According to transition-state theory on optB88-vdW//r²SCAN+rVV10, the reaction O-H* + Ru(PhEt)(Et-chd) → O-Ru(PhEt)(Et-chd·H)* (Ru(PhEt)(Et-chd) = (1-ethyl-1,4-cyclohexadiene)(ethylbenzene)ruthenium) at a full inhibitor layer of (dimethylamino)trimethylsilane (bound by SiMe3(NMe2) + H* → SiC3H9* + C2H7N; 2.8 per nm²) on amorphous SiO2 with 4.1 OH per 100 Å² of surface (1.45 nm² periodic slab, gas held at 10 Pa) (remark: not checked against measurements; a higher saddle may lie on the way; a spectator ligand has slipped on or left its metal; an unconfirmed saddle; crowded by its periodic images; one patch of a glass that a learned potential made; the product can fall back, so it assumes a further step that takes 1 s; the slab has a lower form; with estimated vibrations) has a log10 of the net rate per site in s⁻¹ at 150 °C, ignoring competing reactions of -39.8, a log10 of the net rate per site in s⁻¹ at 250 °C, ignoring competing reactions of -35.3 and a log10 of the net rate per site in s⁻¹ at 350 °C, ignoring competing reactions of -32.3.
At the transition-state theory on ωB97M-V//r²SCAN+rVV10 level, the reaction [C5H7O2]* + Hf(NEtMe)4 → NEtMe* + [C5H7O2]Hf(NEtMe)3 (Hf(NEtMe)4 = tetrakis(ethylmethylamido)hafnium) at a full inhibitor layer of acetylacetone (enol) (bound by Hacac + NH2* → C5H7O2* + NH3; 3.4 per nm²) on amorphous Si3N4 surface with 4.3 NH2 nm⁻² and 4.3 NH nm⁻² (1.16 nm² periodic slab, gas held at 10 Pa) (remark: not checked against measurements; from a constrained structure, not a true saddle; its edge-sharing tetrahedra may be unusually reactive; one patch of a glass that a learned potential made; other bonds change too; the final products' energy is unknown; the slab has a lower form; with estimated vibrations) shows a log10 of the net rate per site in s⁻¹ at 150 °C, ignoring competing reactions of -66.4, a log10 of the net rate per site in s⁻¹ at 250 °C, ignoring competing reactions of -54.7 and a log10 of the net rate per site in s⁻¹ at 350 °C, ignoring competing reactions of -46.7.